{"compound": "K3NaCr2Cl9", "space_group": "P-3m1", "method": "r2SCAN+U+rVV10", "local magnetic moment on Cr [μB]": 3.10}
{"compound": "Co₄Ni₇Pt", "space_group": "#2", "method": "DFT (r2SCAN)", "local magnetic moment on Pt [μB]": 0.34}
{"compound": "Sr₈Au₂Zn", "space_group": "#12", "method": "DFT (r2SCAN)", "local magnetic moment on Zn [μB]": 0.08}
{"compound": "Tl₃U₃TiS₈", "space_group": "#166", "method": "r2SCAN+rVV10", "local magnetic moment on U [μB]": 2.26, "local magnetic moment on Ti [μB]": 1.03}
{"compound": "Yb₂OS₂", "space_group": "#14", "method": "DFT (r2SCAN)", "local magnetic moment on O [μB]": 0.06}
{"compound": "TlCrBr₃", "space_group": "#221", "method": "r2SCAN+U+rVV10", "local magnetic moment on Cr [μB]": 3.66}
{"compound": "FrAuNpSe₃", "space_group": "#63", "method": "r2SCAN+rVV10", "local magnetic moment on Au [μB]": -0.05, "local magnetic moment on Np [μB]": 3.11}
{"compound": "FeNi₁₄Ir", "space_group": "#38", "method": "DFT (r2SCAN)", "local magnetic moment on Fe [μB]": 3.12, "local magnetic moment on Ir [μB]": 0.62}
{"compound": "KBe₂CrF₈", "space_group": "#148", "method": "r2SCAN+U", "local magnetic moment on Cr [μB]": 2.42}
{"compound": "Cu3Ru4O12", "space_group": "Im-3", "method": "r2SCAN+U", "local magnetic moment on Cu [μB]": -0.52, "local magnetic moment on Ru [μB]": 1.22, "local magnetic moment on O [μB]": 0.16}
{"compound": "BiAm3O3", "space_group": "C2/m", "method": "DFT (r2SCAN)", "local magnetic moment on Bi [μB]": -0.24}
{"compound": "UHSeS", "space_group": "#160", "method": "r2SCAN+rVV10", "local magnetic moment on U [μB]": 0.95, "local magnetic moment on Se [μB]": -0.11, "local magnetic moment on S [μB]": -0.08}
{"compound": "Tl₃GdBr₆", "space_group": "#14", "method": "r2SCAN+rVV10", "local magnetic moment on Gd [μB]": 6.97}
{"compound": "MnPd12Zn3", "space_group": "P4/mmm", "method": "DFT (r2SCAN)", "local magnetic moment on Mn [μB]": 4.14}
{"compound": "LiGaPaBr₆", "space_group": "#163", "method": "r2SCAN+rVV10", "local magnetic moment on Pa [μB]": 0.97}
{"compound": "Eu(NH₃)₂Br₂", "space_group": "#12", "method": "r2SCAN+rVV10", "local magnetic moment on Eu [μB]": 6.81}
{"compound": "Ni₃In₂Te₂", "space_group": "#166", "method": "DFT (r2SCAN)", "local magnetic moment on Ni [μB]": 0.12}
{"compound": "Cs₂KPuCl₆", "space_group": "#14", "method": "r2SCAN+U", "local magnetic moment on Pu [μB]": 4.71}
{"compound": "C6H22CuN4O8", "space_group": "P-1", "method": "r2SCAN+rVV10", "local magnetic moment on Cu [μB]": 0.64}
{"compound": "Rh₂HfGa", "space_group": "#225", "method": "DFT (r2SCAN)", "local magnetic moment on Rh [μB]": 0.19}
{"compound": "CrNi₁₂Zn₃", "space_group": "#123", "method": "DFT (r2SCAN)", "local magnetic moment on Cr [μB]": -2.33}
{"compound": "Tl2CrPaS4", "space_group": "P2/m", "method": "DFT (r2SCAN)", "local magnetic moment on Cr [μB]": 3.46, "local magnetic moment on Pa [μB]": 0.74}
{"compound": "MgCm₂IrO₆", "space_group": "#14", "method": "DFT (r2SCAN)", "Cm magnetic moment [μB]": 6.36, "local magnetic moment on Ir [μB]": -0.40}
{"compound": "Rb₃YbV₂O₈", "space_group": "#164", "method": "DFT (r2SCAN)", "local magnetic moment on Yb [μB]": 0.94}